Simulation summary

Compound, Method, Remark, Result
O diffusion in bulk Rh, r²SCAN, this method missed its lab check, migration barrier of the interstitial O 1.53 eV
O diffusion along the (10-11)[1-210] symmetric tilt grain boundary in hcp Ru, RPBE, the same calculation in r2SCAN missed its lab check, diffusion barrier of interstitial O along [1-210] 0.83 eV; diffusion barrier of interstitial O along [10-1-2] 1.65 eV
diffusive transport of oxygen along the Σ3[1-10](112) symmetric tilt GB in molybdenum (bcc), RPBE, the same calculation in r2SCAN missed its lab check, diffusion barrier of interstitial O along [1-10] 0.85 eV; diffusion barrier of interstitial O along [11-1] 1.13 eV